Simulation summary

La₂SnO (lanthanum tin oxide) (P4/nmm) was studied in r2SCAN, where its bulk modulus equals 68 GPa.